Q: What does rVV10 give for Te substituting for V in 1T-VS2 (P-3m1) (11.1% Te)?
A: The N(E) within ~0.4 eV of E$_{F}$ is 0.676 states/eV per atom, the DOS spin polarization near E$_{F}$ is 5.05 %, the total spin magnetic moment of the cell is 1.519 μ_B and the maximum local spin moment is 0.526 μ_B.

Task: estimate the r2SCAN meta-GGA result for the (100) surface of Rb3O4F (I4/mmm) (6.1 Å film).
Answer: surface energy per unit area 0.35 J m⁻²

Task: estimate the HISS result for a neutral Zn vacancy in AgCu3Zn4 (P4/mmm) (32-atom cell).
Answer: N(E) within ~0.4 eV of E$_{F}$ 0.206 states/eV per atom

Q: What does mBEEF give for B1 TaC?
A: The N(E) within ~0.4 eV of E$_{F}$ is 0.299 states/eV per atom.

Q: What does HISS give for RuNi$_{4}$Si$_{10}$ (R-3m)?
A: The N(E) within ~0.4 eV of E$_{F}$ is 0.165 states/eV per atom.

Task: estimate the r2SCAN meta-GGA result for Al$_{6}$P$_{5}$As (C222).
Answer: calculated widest gap in the density of states around E$_{F}$ 1.807 eV and calculated electronic gap between occupied and empty levels 1.807 eV

Task: estimate the r2SCAN meta-GGA result for Sn$_{2}$K$_{3}$RbI$_{12}$ (P1).
Answer: mass density 4.192 g/cm3, mean NN distance 3.051 Å, lattice parameter a 8.082 Å, b-axis length 8.369 Å, lattice constant c 11.50 Å and average nearest-neighbor distance around K (CN = 8) 3.738 Å

Q: What does BEEF-vdW give for L12 AuCu3 (Pm-3m)?
A: The N(E) within ~0.4 eV of E$_{F}$ is 0.294 states/eV per atom.

Q: What does vdW-DF-C09 give for a neutral Ga-on-Al antisite (site 3 of 4) in Ga3Al4P6As (R3m) (56-atom cell)?
A: The calculated widest gap in the density of states around E$_{F}$ is 1.114 eV and the calculated electronic gap between occupied and empty levels is 1.114 eV.

Task: estimate the DFT-LDA result for the SrPbSe$_{2}$ (110) surface (P4/mmm) (15.4 Å thick film).
Answer: ionization potential 4.58 eV

Q: What does DFT (PBEsol) give for the (101) surface of Ba3Cu2O6 (I4/mmm) (7.7 Å film)?
A: The E$_{vac}$ − E$_{F}$ is 4.57 eV.

Task: estimate the DFT (PBEsol) result for Ni substituting for Cu in MnCo2CuN (P2/m) (1 in 6).
Answer: ΔE$_{sub}$ -0.08 eV